DFT results

Q: What does SevenNet-l3i5 (machine-learned potential) give for Cl substituting for S in MgZnS2 (P-4m2) (under +1.5% of biaxial strain in the (001) plane, 1 in 16)?
A: The substitution energy is 0.15 eV.

Task: estimate the r²SCAN+rVV10 result for a silver substitutional on molybdenum in molybdenum(VI) oxide-II (P21/m) (1 in 8) (remark: doubtful).
Answer: substitution energy 12.59 eV

Q: What does DFT (PBEsol) give for Al substituting for Fe (site 2 of 5) in Fe5Co2Ni (R3m) (1 in 20)?
A: The substitution energy is -1.25 eV.

Task: estimate the DFT (PBEsol) result for a platinum substitutional on gold in NiAu2 (I4/mmm) (1 in 18).
Answer: substitution energy 0.03 eV

Q: What does DFT (PBEsol) give for a hafnium substitutional on cobalt in B2 CoGa (Pm-3m) (1 in 16)?
A: The substitution energy is 1.23 eV.

Q: What does DFT (PBEsol) give for Au substituting for Pd in SrPdGe3 (I4mm) (1 in 5)?
A: The substitution energy is 0.72 eV.

Task: estimate the DFT (PBEsol) result for a germanium substitutional on gallium (site 1 of 3) in Sr2Pt3AuGa4 (C222) (1 in 12).
Answer: substitution energy 0.08 eV

Q: What does HSE06 hybrid DFT give for a phosphorus substitutional on selenium (6-fold site) in Ba3MgY3Se8 (R-3m) (1 in 16)?
A: The substitution energy is 0.66 eV.